DFT results

With DFT-PBEsol, we obtain for the (100) surface of SnSiO4 (I-4) (8.0 Å film) an electron affinity of 5.41 eV.
Calculations on a 2D sheet of Bi₂Te₃ (R3̄m) (1 monolayer) with DFT-PBE yield a theoretical smallest direct gap of 1.319 eV. In the lab, bulk Bi2Te3 (R-3m) shows a smallest direct gap of 0.18 eV.
With DFT-PBEsol, we obtain for SnAu₄Sc₄Ge₃ (P4̄3m) a theoretical band gap of 0.26 eV.
With vdW-DF-cx, we obtain for carbon incorporated on the nitrogen sublattice (CN) (site 8 of 8) in SnGeSiN₄ (Pm) (doped with 6.25% carbon) a net spin moment of the cell of 1 μB and a largest spin moment on one atom of 0.568 μB.
Calculations on neutral interstitial sulfur (Sᵢ) in PbS₂ (I4/mcm) (periodic cell with 24 atoms) with DFT-PBEsol yield a largest shift of a host atom of 0.881 Å.
Calculations on LuLaO₃(100) (P2₁/m) (11.9 Å thick film) with DFT-r2SCAN yield an electron affinity of 1.69 eV.
Calculations on L12 ZrIr3 (Pm-3m) with PBE+SOC yield a theoretical band gap of 0.00 eV.
With WC, we obtain for Cu2InAl3 (Fmm2) (remark: doubtful: it includes the strain energy of another functional's geometry) a formation energy of -0.07 eV/atom.